Calculated properties

Compound	System	Functional	Remark	per-cell infrared absorption intensity for light polarized normal to the surface [km/mol]
hydroxylated α-cristobalite SiO2(101) (single silanols, 4.9 OH/nm²)	band of the symmetric Ru-C stretch of CH bonded to two C and Ru (mixed with the skeletal bend at Ru bonded to seven C and O; one mode per cell) at the reacting site after the step O-H* + RuCpEt(CO)2 → O-Ru(C5H5)(CO)2* + C2H6, 1.6 nm² per periodic cell	GGA-PBEsol	not checked against measurements; the product may have lower forms; less sure, as it couples to atoms that were held	3.4